Calculations on CuTe2 (Pa-3) with r2SCAN meta-GGA yield a L* value of 76, an a* (CIELAB colour) of 1, a CIELAB yellow-blue coordinate b* of 1 and a chroma (C*_ab) of 2.

With r2SCAN meta-GGA, we obtain for FeGaAl (#107) a real part of the dielectric constant at a wavelength of 633 nm of 15 and an imaginary dielectric function ε_2(633 nm) of 22.

With HSE06 hybrid DFT, we obtain for ZnCo₄S₈ (#216) a theoretical band gap E_g of 0.00 eV.

With r2SCAN meta-GGA, we obtain for NiPd₂Cu (#123) a V_zz(Ni) of 3.76 ×10²¹ V/m², an EFG asymmetry parameter η at the Ni site of 0.00, a Ni quadrupolar coupling constant C_Q (absolute value) of 14.7 MHz, a highest ν_NQR(Ni) of 7.36 MHz, a V_zz(Pd) of -2.12 ×10²¹ V/m² and an EFG asymmetry parameter η at the Pd site of 0.27.

With r2SCAN+rVV10, we obtain for Au2SeCl6 (C2/c) an E_f of -0.38 eV/atom.

With r2SCAN meta-GGA, we obtain for MgPdPtAu (#47) (remark: metallic, and in good metals electrons carry most of the heat) an electronic thermal conductivity from the Wiedemann–Franz law at room temperature of 100 W/mK, a ratio of bulk modulus to shear modulus of 2.82, a v_l of 4.11 km/s, a sound velocity v_T (shear mode) of 2.02 km/s, a mean sound speed of 2.27 km/s, a T_Debye of 269 K and a glass limit of κ_lat of 0.72 W/mK.

Calculations on ZrZn7 (P4/mmm) with r2SCAN meta-GGA yield a mean atomic volume of 15.2 Å^3/atom.

With r2SCAN meta-GGA, we obtain for ZrTiSbP (#164) an imaginary part of the dielectric constant due to interband transitions at 3 eV of 19 and an imaginary part of the dielectric constant due to interband transitions at 5 eV of 8.0.